DFT results

TS4 for the aqueous cleavage of the V-O bond in the VO(OH)2-OVO(OH)2 cluster model of V2O5 by HF2⁻, 3 further explicit waters, etchant at 1 mol/L, a path on which the metal first binds the new group; at this point: V-O breaks / ωB97M-V/SMD//B3LYP-D4 / V–O(leaving group) Wiberg bond index: 0.13 / net atomic charge of the vanadium centre from intrinsic atomic orbitals: 1.51 e / charge of the departing O atom in the intrinsic atomic orbital basis: -0.79 e